First-principles data

Task: estimate the r2SCAN+D4 result for Bi<sub>2</sub>Po<sub>2</sub>Te (R-3m).
Answer: magnetization M 0.0 μ_B/atom

Q: What does r2SCAN+rVV10 give for RbTl<sub>2</sub>SbF<sub>6</sub> (P1)?
A: The density is 6.11 g/cm³ and the E<sub>coh</sub> is 3.75 eV per atom.

Q: What does r2SCAN give for BaFe<sub>2</sub>GeP (I4mm)?
A: The volume is 20 Å3/atom.

Q: What does derived from r2SCAN and from AFQMC on cohesion (with the RPA's size correction) give for B<sub>2</sub>CN<sub>2</sub> (R3m)?
A: The volumetric cohesive energy from auxiliary-field quantum Monte Carlo is 1.17 eV/Å³.

Task: estimate the PBE0 result for ordered Ba<sub>0.75</sub>Sr<sub>0.25</sub>F<sub>2</sub> (I4/mmm).
Answer: magnetization M 0.0 μ_B/atom

Task: estimate the r2SCAN0 result for YP<sub>3</sub>O<sub>9</sub> (Cc).
Answer: calculated bandgap energy 8.8 eV

Task: estimate the PBE linear response result for K<sub>2</sub>CoPdF<sub>6</sub> (P4/m) (transition: Néel).
Answer: θ<sub>CW</sub> (linear response) -480 K, energy width of the spin-wave dispersion from a linear-response (LR) calculation 326 meV and magnon velocity from linear response 52.9 km s⁻¹

Task: estimate the r2SCAN result for double perovskite Ba<sub>2</sub>CaOsO<sub>6</sub>.
Answer: density 6.82 g/cm³, formation energy with respect to competing phases -63 meV per atom, E<sub>coh</sub> 5.67 eV per atom and electronic density of states at the Fermi level N(E<sub>F</sub>) 0.52 per eV per atom

Q: What does HSE06 give for cation-ordered orthorhombic ZnTiN<sub>2</sub>?
A: The magnetization M is 0.0 μ_B/atom.

Q: What does r2SCAN give for LiFeSi (Pmmn) (no spin)?
A: The heat of formation is 0.0 eV per atom.

Task: estimate the r2SCAN result for SrAc<sub>2</sub>O<sub>4</sub> (I-42d).
Answer: calculated E<sub>g</sub>^dir 4.47 eV

Q: What does r2SCAN+U+rVV10 give for Bi<sub>2</sub>VO<sub>5</sub> (Cmc2<sub>1</sub>)?
A: The volume is 14 Å3/atom.